At the PET-OMAD-S (machine-learned potential) level, In3GaAs4 (R3m) (+3.6% uniaxial strain along [0001], other dimensions held) shows an E_strain of 10.94 meV per atom and a σ_uniaxial (tensile > 0) of 3.531 GPa.
According to DFT (PBEsol), Co1 Mo1 Nb1 Ru1 (Pmmm, no. 47) (ε_biax = -1.2% in the (001) plane) (remark: doubtful) has an E_strain of 2.952 meV per atom.
At the DFT (PBEsol) level, I6 K4 Pb1 (Pbam, no. 55) (uniaxial [001] strain of +3%) shows an E_strain of 2.134 meV per atom and a σ_uniaxial (tensile > 0) of 0.568 GPa.
At the SevenNet-0 (machine-learned potential) level, ordered Hf0.25Ti0.75O2 (P2/m, no. 10) ((001) biaxial strain, ε_∥ = -1.5%, ε_⊥ = 0) shows an E_strain of 7.892 meV per atom and a mean in-plane normal stress in the tension-positive convention of -7.718 GPa.
At the PET-MAD-S 1.6 (machine-learned potential) level, Cu2 Ga1 In1 Se4 (I-4, no. 82) ((001) biaxial strain, ε_∥ = +2%, ε_⊥ = 0) shows an E_strain of 7.230 meV per atom and a mean in-plane normal stress in the tension-positive convention of 2.387 GPa.
According to SevenNet-l3i5 (machine-learned potential), Ag4 O5 Te1 (P-1, no. 2) (ε_biax = +2% in the (010) plane) has an E_strain of 2.465 meV per atom and a mean in-plane normal stress in the tension-positive convention of 1.292 GPa.
According to MACE-MPA-0 (machine-learned potential), willemite-II Si3N4 (I-43d) (+1.5% uniaxial strain along [001]) has an E_strain of 1.701 meV per atom and a σ_uniaxial (tensile > 0) of 3.759 GPa.
According to rVV10, O6 Pb2 Sn1 Ti1 (P4mm, no. 99) (uniaxial [110] strain of +2%) has an E_strain of 2.124 meV per atom.
According to MACE-MPA-0 (machine-learned potential), O4 Si1 Zn2 (I-42d, no. 122) (uniaxial [001] strain of +3.6%, laterally clamped) has an E_strain of 7.983 meV per atom and a σ_uniaxial (tensile > 0) of 5.894 GPa.
At the Tersoff (force field) level, ordered Ge0.25Si0.75 (Imm2, no. 44) (ε_biax = +1.5% in the (010) plane) shows an E_strain of 5.860 meV per atom and a mean in-plane normal stress in the tension-positive convention of 2.970 GPa.
According to SevenNet-0 (machine-learned potential), Ge2 Si2 Ti3 V1 (Pm, no. 6) (ε_biax = -1.2% in the (010) plane) has an E_strain of 1.907 meV per atom and a mean in-plane normal stress in the tension-positive convention of -1.740 GPa.
According to PET-OMAD-S (machine-learned potential), Hf1 N3 Zr2 (Cm, no. 8) (uniaxial [001] strain of +1.2%) has an E_strain of 1.780 meV per atom and a σ_uniaxial (tensile > 0) of 3.999 GPa.
At the EAM (force field) level, Ti1 W1 (Pm-3m, no. 221) (ε_biax = -1% in the (001) plane) shows an E_strain of 3.176 meV per atom and a mean in-plane normal stress in the tension-positive convention of -3.055 GPa.
According to PET-MAD-S 1.6 (machine-learned potential), Au1 Bi1 Nb2 O6 (Pmm2, no. 25) ((100) biaxial strain, ε_∥ = -4.5%, ε_⊥ = 0) has an E_strain of 36.93 meV per atom and a mean in-plane normal stress in the tension-positive convention of -11.15 GPa.
According to PET-OMat-S (machine-learned potential), emplectite CuBiS2 ((001) biaxial strain, ε_∥ = +3.6%, ε_⊥ = 0) has an E_strain of 18.08 meV per atom and a mean in-plane normal stress in the tension-positive convention of 3.343 GPa.
At the DFT (PBE) level, Co1 Mn1 (P4/mmm, no. 123) (ε_biax = -3% in the (110) plane) (remark: doubtful: it includes the strain energy of another functional's geometry) shows an E_strain of 56.46 meV per atom.
At the DFT-LDA level, Cd1 Hg1 Se1 Te1 (R3m, no. 160) (uniaxial [0001] strain of -1%) shows an E_strain of 0.558 meV per atom and a σ_uniaxial (tensile > 0) of -0.577 GPa.
According to PBE+D3(BJ), ordered W0.25Mo0.75S2 (Cm, no. 8) (uniaxial [010] strain of +1%) has an E_strain of 1.102 meV per atom and a σ_uniaxial (tensile > 0) of 2.131 GPa.
At the MACE-MPA-0 (machine-learned potential) level, LaLuTaNbO8 (P2) (+2% biaxial strain in the (010) plane) shows an E_strain of 8.763 meV per atom and a mean in-plane normal stress in the tension-positive convention of 5.204 GPa.
According to PET-OMat-S (machine-learned potential), O6 Sn1 Sr2 Zr1 (P4/m, no. 83) (ε_biax = -0.5% in the (110) plane) has an E_strain of 0.724 meV per atom and a mean in-plane normal stress in the tension-positive convention of -1.657 GPa.
According to MEAM (force field), Mn2FeCo (P4/mmm) (+1% uniaxial strain along [001]) has an E_strain of 0.354 meV per atom and a σ_uniaxial (tensile > 0) of 0.951 GPa.
At the DFT (PBE) level, a two-dimensional (2D) nanosheet of Hf1 Se2 Te2 Zr1 (strained +3% along both in-plane axes) shows an E_strain of 14.95 meV per atom and a mean in-plane 2D stress (positive = tensile) of 1.786 N/m.
At the PET-OMAD-S (machine-learned potential) level, a two-dimensional (2D) nanosheet of C (+2.4% in-plane uniaxial strain perpendicular to the shortest lattice vector) shows an E_strain of 15.23 meV per atom and a uniaxial stress (tension positive) of 7.668 N/m.
At the DFT (PBEsol) level, Te8 W1 Zr1 (P422, no. 89) (ε_biax = +3.6% in the (001) plane) shows an E_strain of 20.23 meV per atom and a mean in-plane normal stress in the tension-positive convention of 2.832 GPa.
According to PET-OMAD-S (machine-learned potential), Cd1 Na4 Tl3 (P-4m2, no. 115) (ε_biax = -3% in the (100) plane) has an E_strain of 7.838 meV per atom and a mean in-plane normal stress in the tension-positive convention of -1.813 GPa.
At the DFT (PBE) level, soda niter (NaNO3) (ε_biax = -0.75% in the (11-20) plane) shows an E_strain of 0.443 meV per atom and a mean in-plane normal stress in the tension-positive convention of -0.373 GPa.
At the GFN1-xTB (tight binding) level, ordered In0.5Ga0.5N (P-4m2, no. 115) (under +5.4% shear between [110] and [001]) shows an E_strain of 6.798 meV per atom and a shear stress of 2.719 GPa.
At the rev-vdW-DF2 level, Mo3 S4 Se4 Ti1 (Pmm2, no. 25) ((010) biaxial strain, ε_∥ = +3%, ε_⊥ = 0) shows an E_strain of 22.38 meV per atom and a mean in-plane normal stress in the tension-positive convention of 6.006 GPa.
At the Stillinger-Weber (force field) level, Zn4SSe2Te (P3m1) (+0.8% biaxial strain in the (0001) plane) shows an E_strain of 1.637 meV per atom and a mean in-plane normal stress in the tension-positive convention of 1.374 GPa.
At the DFT (PBE) level, zinc-blende BP (F-43m) (+2.25% biaxial strain in the (001) plane) shows an E_strain of 13.54 meV per atom and a mean in-plane normal stress in the tension-positive convention of 7.916 GPa.
According to DFT (r2SCAN), Cd1 Mg1 O4 Zn2 (P3m1, no. 156) (ε_biax = +1.5% in the (0001) plane) has an E_strain of 3.051 meV per atom and a mean in-plane normal stress in the tension-positive convention of 2.548 GPa.
According to DFT (PBE), Cu2 S4 Sn1 Zn1 (I-42m, no. 121) ((001) biaxial strain, ε_∥ = +1.6%, ε_⊥ = 0) has an E_strain of 4.271 meV per atom and a mean in-plane normal stress in the tension-positive convention of 2.212 GPa.